First-principles data

| crystal | case | method | remark | log10 of the uptake selectivity for Ru(0001) over HfO2 (ratio of rates) at 150 °C | log10 of the uptake selectivity for Ru(0001) over HfO2 (ratio of rates) at 250 °C |
|---|---|---|---|---|---|
| bare Ru(0001) versus amorphous HfO2 with 6.7 OH per nm² | initial uptake of HfCl4 after the inhibitor butylphosphonic acid (100 Pa; a layer with a one-molecule gap in each cell wherever it stays), precursor at 10 Pa | transition-state theory on optB88-vdW//r2SCAN+rVV10 (no better than guessing on published processes) | r2SCAN+rVV10 missed its lab check on sticking probabilities; first steps on ideal surfaces, not a film's selectivity; one patch of a glass that a learned potential made; this approach missed its lab check on selectivity; uptake on HfO2 may be too high; uptake on Ru(0001) is rough | -22.0 | -18.5 |